Calculations on Ti5W intermetallic in P6/mmm with MACE-MPA-0 (machine-learned potential) yield an elastic constant C11 of 201.6 GPa, an elastic constant C12 of 121.4 GPa, an elastic constant C13 of 93.64 GPa, an elastic constant C33 of 205.7 GPa and an elastic constant C44 of -47.58 GPa.

Calculations on Au2Ga in P63/mmc with SevenNet-l3i5 (machine-learned potential) (remark: doubtful: it relaxed to a cell whose proportions differ from the given one's by over 8%) yield an elastic constant C11 of 134.9 GPa, an elastic constant C12 of 140.0 GPa, an elastic constant C13 of 89.55 GPa, an elastic constant C33 of 98.35 GPa and an elastic constant C44 of -3.21 GPa.

With MACE-MPA-0 (machine-learned potential), we obtain for V2Pd3 intermetallic in I4/mmm a formation energy of -0.22 eV per atom.

Calculations on SrLaAlO4 in I4mm with WC (remark: doubtful) yield a hole mass (harmonic mean over directions) of 1.727 m_e.

With SG4, we obtain for C6H18Si2Te in C2/c a hole mass (harmonic mean over directions) of 3.406 m_e.

In experiments on unstrained MnSe (NaCl type, Fm-3m), the band gap is 2.5 eV. Calculations on manganese monoselenide in P-3m1 (+1% equibiaxial strain in (0001)) with LDA+U yield a calculated band gap of 1.78 eV.

With DFT-PBEsol, we obtain for Co7Sn intermetallic in Fm-3m ([110] axis strained by +2.4%, remaining dimensions unchanged) a magnetic moment of 1.24 μB per atom.

With DFT (LDA), we obtain for NiWAs2 (nickel tungsten arsenide) in P63/mmc (in the unit cell of NiWP2) a calculated band gap of 0.00 eV.

Calculations on MgCdHg4S6 (magnesium cadmium mercury sulfide) in Cm (uniaxial strain ε = +1.6% along [100]) with DFT-PBEsol yield a volume of 25.0 Å³ per atom.

Calculations on Pb7Se3Te4 in R-3m with vdW-DF2 (remark: doubtful) yield an electron effective mass of 0.14 electron masses.

Calculations on ordered Ga0.8Al0.2P in R3m (+0.8% equibiaxial strain in (0001)) with DFT-r2SCAN yield a volume of 20.5 Å³ per atom.

With DFT-PBEsol, we obtain for Pb2ZrO2Se2 in I4/mmm an elastic Debye temperature of 292.9 K.